DFT results

glassy InGaZnO4, O atom (bonded to 3 Ga at 1.85 to 1.90 Å), undefected host, quenched structure no. 2 | r2SCAN with semicore states (remark: such values missed their lab check; a learned potential made the glass) | ¹⁷O quadrupole coupling constant (C_Q): 4.03 MHz
SiF4 + SiH3 → SiF3 + SiH3F TS (abstraction, gas phase), doublet pathway | ωB97X-D3(BJ) | modulus of the imaginary frequency ω‡: 225 cm^-1 | silicon–silicon distance for the additional bond joining the two reactants: 2.54 Å | Mayer bond order for the extra Si-Si bond linking the two reactants: 0.54 | net charge of the first reactant fragment from Hirshfeld population analysis: -0.16 e | spin density summed over the first reactant's atoms: 0.60